Computed values

Task: estimate the HSE06 on r2SCAN geometries result for an In atom (bonded to 5 O and 1 H; to 6 O without the defect; 2.24 Å from the defect) at an O vacancy holding one H (charge +1; as H on metal; the missing O was bonded to 2 In, 1 Ga and 1 Zn; nearest metals Ga at 1.8 Å, In at 2.2 Å, In at 2.6 Å, Zn at 3.6 Å and Zn at 3.7 Å) in a-InGaZnO4 at a low density of 5.53 g/cm³ (remark: such values missed their lab check, which had only other elements; a learned potential made the glass; includes a lasting rearrangement of the glass).
Answer: quadrupole coupling C_Q of ¹¹⁵In 109 MHz